DFT results

* Fm-3m HoTe(100) on C2/m Ga2O3(100): r2SCAN+rVV10 minimum interfacial distance 3.02 Å, potential step due to the interface dipole -0.517 eV